r2SCAN gives IrNb4S8 (P63/mmc) a density of states at the Fermi level of 0.23 per eV per atom. r2SCAN gives Nb₆VGa (Pm3̄, #200) a density of states at the Fermi level of 0.83 per eV per atom. r2SCAN gives Nb₁₂IrSn₃ (Pmmm, #47) a density of states at the Fermi level of 0.84 per eV per atom. r2SCAN gives La₂Pd₂Sn (Immm, #71) a density of states at the Fermi level of 0.30 per eV per atom. r2SCAN gives Zr₄AlC₂P (P6̄m2, #187) a density of states at the Fermi level of 0.40 per eV per atom. r2SCAN gives LaZrGe (I4/mmm, #139) a density of states at the Fermi level of 0.61 per eV per atom. r2SCAN gives IrCu₂Zn₆ (P3̄m1, #164) a density of states at the Fermi level of 0.30 per eV per atom. r2SCAN predicts that Sc4CoAl (F-43m) has a density of states at the Fermi level of 0.68 per eV per atom.